Se + Cs system (two neutral atoms in free space), lowest-lying state found, unrestricted orbitals / scalar-relativistic Hartree-Fock (remark: unlike r2SCAN's) / net number of unpaired spins (0.3 Å apart): 3 / net number of unpaired spins (0.5 Å apart): 7
Cr + I system (two neutral atoms in free space), lowest-lying state found, unrestricted orbitals / scalar-relativistic Hartree-Fock (remark: unlike r2SCAN's) / net number of unpaired spins (0.35 Å apart): 3 / net number of unpaired spins (0.8 Å apart): 3 / net number of unpaired spins (1.1 Å apart): 5 / net number of unpaired spins (1.2 Å apart): 5
Ga + Ga system (two neutral atoms in free space), lowest-lying state found, unrestricted orbitals / scalar-relativistic r2SCAN / net number of unpaired spins (2 Å apart): 2 / net number of unpaired spins (2.2 Å apart): 2
an isolated pair of neutral Sn and Re atoms, lowest electronic state found, spin-unrestricted / scalar-relativistic r2SCAN / net number of unpaired spins (0.4 Å apart): 3 / net number of unpaired spins (0.5 Å apart): 3 / net number of unpaired spins (0.6 Å apart): 1 / net number of unpaired spins (0.7 Å apart): 1 / net number of unpaired spins (0.8 Å apart): 1 / net number of unpaired spins (0.9 Å apart): 1
an isolated pair of neutral C and Ag atoms, lowest electronic state found, spin-unrestricted / scalar-relativistic MP2 (remark: unlike r2SCAN's) / net number of unpaired spins (1.6 Å apart): 1
Se + Sb system (two neutral atoms in free space), lowest-lying state found, unrestricted orbitals / scalar-relativistic PBE0 (remark: unlike r2SCAN's) / net number of unpaired spins (0.45 Å apart): 3 / net number of unpaired spins (0.6 Å apart): 1 / net number of unpaired spins (0.7 Å apart): 1
an isolated pair of neutral Cr and Fe atoms, lowest electronic state found, spin-unrestricted / scalar-relativistic r2SCAN / net number of unpaired spins (0.2 Å apart): 2 / net number of unpaired spins (0.35 Å apart): 0.00 / net number of unpaired spins (0.4 Å apart): 0.00 / net number of unpaired spins (0.45 Å apart): 2 / net number of unpaired spins (0.5 Å apart): 2 / net number of unpaired spins (0.6 Å apart): 2
K + Y system (two neutral atoms in free space), lowest-lying state found, unrestricted orbitals / scalar-relativistic r2SCAN / net number of unpaired spins (2.4 Å apart): 2 / net number of unpaired spins (2.6 Å apart): 2 / net number of unpaired spins (2.8 Å apart): 2 / net number of unpaired spins (3 Å apart): 2